At the PBEsol on rescaled r²SCAN geometries level, a free-standing 0.49 nm thick (11-20) film of MoP (space group No. 187) (3 atomic layers) shows a Fermi-level DOS per atom of 0.327 states/(eV atom).
At the RPBE on rescaled r²SCAN geometries level, a free-standing 1.08 nm diameter [100] nanowire of CoSi (space group No. 198) (38 atoms per repeat, as Co19Si19) (remark: functionals differ widely on its moments) shows a Fermi-level DOS per atom of 0.717 states/(eV atom).